Task: estimate the r2SCAN meta-GGA result for BGaN2 (space group P3m1) (biaxial ε∥ = -0.8%, (0001) plane).
Answer: unit-cell parameter a 2.863 Å, c 14.41 Å, density ρ 5.289 g/cc, mean NN distance 1.664 Å, minimum first-shell coordination distance d_min of B 1.501 Å and longest B bond length in the first coordination shell 1.535 Å